First-principles data

Task: estimate the transition-state theory on rev-vdW-DF2//r²SCAN+rVV10 (no better than guessing on published processes) result for the initial uptake of dicarbonyl(methylcyclopentadienyl)(nitrosyl)molybdenum with no inhibitor on model native CuO_x surface (Cu₂O(100), 5.6 bridge-bonded OH per nm²) relative to an amorphous SiO₂ surface (4.1 OH per nm²) (precursor partial pressure 10 Pa) (remark: this method missed its lab check on sticking probabilities; first steps on ideal surfaces, not a film's selectivity; one patch of a glass that a learned potential made; the slab has a lower form; this approach missed its lab check on selectivity).
Answer: log10 of the uptake rate on oxidised Cu over that on SiO2 (150 °C) 2.9, log10 of the uptake rate on oxidised Cu over that on SiO2 (250 °C) 2.2 and log10 of the uptake rate on oxidised Cu over that on SiO2 (350 °C) 1.8